{"compound": "Cs₃Ac₃PuO₈", "space_group": "R3̄m", "method": "r2SCAN", "electron density-of-states effective mass [m0]": 10, "NC (300 K) [cm^-3]": 8.1e+20, "energy offset of the next same-spin conduction band [eV]": 0.10, "mh* [m0]": 5.3, "density of states effective mass of holes [m0]": 8.7, "valence band effective density of states Nv at room temperature [cm^-3]": 6.4e+20}